Calculated properties

Formula, Symmetry, Theory, C_abs/V of a small sphere in water (400–700 nm) [μm²/μm³], C_abs/V of a small sphere in water (700–1350 nm) [μm²/μm³]
BaZn2SnSi, I4mm, r²SCAN, 11, 5.1
Sr3Cu4As4, P-3m1, r²SCAN, 13, 10
InSn5, Cmmm, r²SCAN, 4.0, 1.4
CaNbO3, R3c, r²SCAN, 8.9, 43
YMg2Si2, I4/mmm, r²SCAN, 18, 6.8
Sc3Hf2Al3, Immm, r²SCAN, 13, 3.9
Zr3Mo, Imm2, r²SCAN, 12, 4.9
Sc8Sb3PTe4, R-3m, r²SCAN, 13, 8.4
LiLa2Pt4Si3, P-4m2, r²SCAN, 20, 7.7
CuAu6Zn2, C2/m, r²SCAN, 27, 1.3
Pd2CuAu6, C2/m, r²SCAN, 23, 4.2
Ba3Pd2Ga9, Immm, r²SCAN, 17, 4.9
Mg5AgZn2, I4/mcm, r²SCAN, 7.0, 1.2
PtAg6Au, P4/mmm, r²SCAN, 31, 2.4
Mo3Te4, R-3, r²SCAN, 8.1, 5.0
Y3Pd5Al, Imma, r²SCAN, 22, 6.0